Calculated properties

Compound; Symmetry; expt.; Theory; Remark; Polycrystalline longitudinal sound velocity [km/s]; Polycrystalline transverse sound velocity [km/s]; Elastic Debye temperature θD [K]
cubic strontium zirconate; Pm-3m; -; rigid-ion Morse (force field); -; 7.771; 4.390; 597.7
cubic strontium stannate; -; -; MACE-MPA-0+D3(BJ) (machine-learned potential); -; 6.554; 3.789; 524.5
ScInO3; R3c; -; PBE; -; 6.768; 3.513; 503.4
rock-salt cadmium oxide; -; Debye temperature 255 K (NaCl structure, diffraction, divalent-ion scattering factors, X-ray Debye-Waller factors); r²SCAN; -; 5.198; 2.552; 361.2
β-mercury sulfide; -; "HgS (cinnabar, P3121): longitudinal speed of sound 2.4 km/s, transverse speed of sound 1.27 km/s; HgS (phase not stated): Debye temperature 152 K (calorimetric, extrapolated to 0 K)"; PET-OMat-S+D3(BJ) (machine-learned potential); -; 3.260; 1.517; 171.8
NaCl-type cadmium selenide; -; CdSe (P63mc): longitudinal speed of sound 3.86 km/s (single crystal, 300 K, piezoelectrically active mode), transverse speed of sound 1.59 km/s, Debye temperature 180 K; PBEsol; -; 4.067; 2.155; 254.2
half-Heusler GaLiSi; -; -; PET-OMat-S (machine-learned potential); -; 6.065; 3.717; 475.9
SrCaC2O6; R-3; -; PBEsol; -; 5.931; 2.927; 414.2
C₃Ge₅; P-43m; -; MACE-MPA-0 (machine-learned potential); -; 6.737; 3.252; 445.4
AlCoCuMn; P4mm; -; PBE; not the ground state; 5.809; 3.105; 444.5
HgTe (mercury telluride); F-43m; longitudinal speed of sound 2.76 km/s (298 K), Debye temperature 142 K (sphalerite, 0 K); PBEsol; -; 2.779; 1.337; 137.4
Pd (palladium); -; longitudinal speed of sound 4540 m/s, or 4.54 km/s (fcc, 293 K), transverse speed of sound 2.005 km/s (cubic, 0 K), Debye temperature 274 K (low-temperature value); PBE; -; 4.404; 1.895; 256.9